When Rh2SiAs (Pmc21) is calculated with DFT-r2SCAN, the electron occupation of the 4p subshell per arsenic atom is 3.3 and the centre of gravity of the occupied As 4p states with respect to the Fermi energy is -4.88 eV.